Compound, Symmetry, System, Method, Remark, Result
K₂UO₄ (potassium uranate), I4/mmm, "(001) surface, 13.2 Å thin film", r2SCAN+D3(BJ)-ATM, -, surface energy 0.32 J/m²
TiZnZr₄, Cmmm, "(100) surface, 10.8 Å thin film", r²SCAN, -, mean distance to the nearest neighbour 2.888 Å; distance between the film's outermost nuclei 8.741 Å; shortest distance between two atoms 2.805 Å
Cl₂Fr₄O, I4/mmm, -, GGA-PBEsol, -, lowest optical phonon at the zone centre (negative if imaginary) -26.65 cm⁻¹
cation-ordered rock-salt lithium orthoniobate, -, "germanium substitutional on niobium (Ge_Nb), 1/4 substitution", r²SCAN, -, net spin moment of the cell 1 μB; largest spin moment on one atom 0.215 μB
SnTa₈, I4/mmm, -, GGA-PBEsol, -, volume 18.1 Å³ per atom
MgPt₂Si₂, C2/m, "neutral interstitial carbon (Cᵢ), 30 atoms per supercell", r²SCAN, -, density of states within about 0.4 eV of the Fermi level 0.251 states/eV per atom
CaWO₄ (calcium tungstate), P2/c, "(010) surface, 5.8 Å thin film", HSE, -, calculated smallest direct gap 6.049 eV
Br₃RhTe₆, R-3c, "sulfur substitutional on bromine (S_Br), 1/12 substitution", GGA-PBEsol, doubtful: it includes the strain energy of another functional's geometry, substitution energy 1.68 eV